At the r2SCAN on HSE06 geometries level, Ag replacing Si in 3C-SiC (F-43m, #216) (3C polytype, charge -2, spin 1/2, about C3v symmetry, nucleus: C with 3 Si at 1.80 to 1.81 Å and 1 Ag at 2.15 Å, 3.51 Å from the atom with the most spin, mean of 3 alike) shows a net spin on the atom (in its Voronoi cell) of 0.056 electrons.
At the PBEsol on HSE06 geometries level, Y on Hf's site next to interstitial H in HfO2 (Pca21) (charge -1, spin 1/2, about C1 symmetry, nucleus: Hf with 7 O at 2.01 to 2.27 Å and 1 H at 2.18 Å, 2.18 Å from the atom with the most spin) (remark: this charge is never the stable one; the electron may be partly the host's own) shows a net spin on the atom (in its Voronoi cell) of 0.070 electrons.
At the r2SCAN on HSE06 geometries level, La replacing Hf neighboring Ta replacing Hf in ordered Hf<sub>0.5</sub>Zr<sub>0.5</sub>O<sub>2</sub> (Pc, #7) (polar orthorhombic phase, Hf and Zr in alternate (001) planes, charge -1, spin 1/2, about C1 symmetry, nucleus: Ta with 7 O at 1.97 to 2.32 Å, part of the defect and with the most spin) shows a net spin on the atom (in its Voronoi cell) of 0.626 electrons.